Calculated properties

[r²SCAN] TiMo2Mn (F-43m): average volume per atom = 14.3 Å³ per atom
[PBEsol0] LiCu2Rh3S6 (R-3): average volume per atom = 14.8 Å³ per atom
[GGA-PBEsol] Sr2PdPtSn6 (Amm2): average volume per atom = 25.7 Å³ per atom
[HSE] PbTaO3 (Pm-3m): average volume per atom = 13.3 Å³ per atom